Simulation summary

CsLaZnTe3 in Cmcm, #63 by Boltzmann equation in r²SCAN → r2SCAN BTE coherent share of κ_lat at 300 K 12.55 %, anisotropy factor κ_lat(max)/κ_lat(min) at T = 300 K from the BTE with the r2SCAN meta-GGA 4.13, lattice thermal conductivity along the least conductive direction at 300 K (BTE, r2SCAN) 0.28 W/m·K, mean ratio of phonon line width to phonon frequency at 300 K (DFT-BTE, r2SCAN) 3.84 %, r2SCAN BTE lattice thermal conductivity at 300 K, averaged over x, y and z 0.69 W/m·K, mean phonon thermal conductivity κ_ph at 300 K and 20 nm grain size calculated with the r2SCAN functional 0.473 W/m·K
SiTe2 in C2/c by Boltzmann equation in r²SCAN+rVV10 → r2SCAN BTE coherent share of κ_lat at 300 K 11.21 %, anisotropy factor κ_lat(max)/κ_lat(min) at T = 300 K from the BTE with the r2SCAN meta-GGA 1.44, lattice thermal conductivity along the least conductive direction at 300 K (BTE, r2SCAN) 0.92 W/m·K, mean ratio of phonon line width to phonon frequency at 300 K (DFT-BTE, r2SCAN) 1.56 %, r2SCAN BTE lattice thermal conductivity at 300 K, averaged over x, y and z 1.06 W/m·K
CaAs in P-62m, #189 by Boltzmann equation in r²SCAN+rVV10 → r2SCAN BTE coherent share of κ_lat at 300 K 5.40 %, anisotropy factor κ_lat(max)/κ_lat(min) at T = 300 K from the BTE with the r2SCAN meta-GGA 1.05, lattice thermal conductivity along the least conductive direction at 300 K (BTE, r2SCAN) 5.42 W/m·K, mean ratio of phonon line width to phonon frequency at 300 K (DFT-BTE, r2SCAN) 1.31 %, average lattice thermal conductivity at 300 K (r2SCAN+rVV10) 5.6 W/m·K
Ag2ZnSiTe4 in I-4, #82 by Boltzmann equation in r²SCAN+rVV10 → r2SCAN BTE coherent share of κ_lat at 300 K 9.12 %, anisotropy factor κ_lat(max)/κ_lat(min) at T = 300 K from the BTE with the r2SCAN meta-GGA 1.08, lattice thermal conductivity along the least conductive direction at 300 K (BTE, r2SCAN) 0.96 W/m·K, mean ratio of phonon line width to phonon frequency at 300 K (DFT-BTE, r2SCAN) 3.84 %, r2SCAN BTE lattice thermal conductivity at 300 K, averaged over x, y and z 1.01 W/m·K
antiperovskite Er3TlC in Pm-3m, #221 by Boltzmann equation in r²SCAN → r2SCAN BTE coherent share of κ_lat at 300 K 3.88 %, mean ratio of phonon line width to phonon frequency at 300 K (DFT-BTE, r2SCAN) 1.74 %
silicon monotelluride (SiTe) in Cmc2_1, #36 by Boltzmann equation in r²SCAN+rVV10 → r2SCAN BTE coherent share of κ_lat at 300 K 0.00 %, r2SCAN+rVV10 anisotropy ratio (max/min) of the lattice thermal conductivity at 300 K 8.81, lattice thermal conductivity along the least conductive direction at 300 K (BTE, r2SCAN) 1.58 W/m·K, average frequency-normalised phonon broadening at 300 K from r2SCAN including dispersion interactions 0.8 %, r2SCAN BTE lattice thermal conductivity at 300 K, averaged over x, y and z 9.56 W/m·K
wurtzite-derived Zn3MoN4 by Boltzmann equation in r²SCAN → r2SCAN BTE coherent share of κ_lat at 300 K 0.83 %, anisotropy factor κ_lat(max)/κ_lat(min) at T = 300 K from the BTE with the r2SCAN meta-GGA 1.21, lattice thermal conductivity along the least conductive direction at 300 K (BTE, r2SCAN) 28.99 W/m·K, mean ratio of phonon line width to phonon frequency at 300 K (DFT-BTE, r2SCAN) 1.08 %, r²SCAN-calculated mean κ_ph at 300 K 31.5 W/m·K
ZrGeTe3 in Pnma by Boltzmann equation in r²SCAN+rVV10 → r2SCAN BTE coherent share of κ_lat at 300 K 5.17 %, anisotropy factor κ_lat(max)/κ_lat(min) at T = 300 K from the BTE with the r2SCAN meta-GGA 8.04, lattice thermal conductivity along the least conductive direction at 300 K (BTE, r2SCAN) 0.47 W/m·K, mean ratio of phonon line width to phonon frequency at 300 K (DFT-BTE, r2SCAN) 2.14 %, average lattice thermal conductivity at 300 K (r2SCAN+rVV10) 1.59 W/m·K